Formula; Symmetry; Method; Result
Pu2AsON; P3m1; r²SCAN; "nearest-neighbour Pu–N distance 2.27 angstrom; nearest-neighbour Pu–O distance 2.30 angstrom; nearest-neighbour Pu–As distance 2.96 angstrom"
PuWC₂; Pnma; r²SCAN; "nearest-neighbour W–C distance 2.10 angstrom; nearest-neighbour Pu–C distance 2.41 angstrom"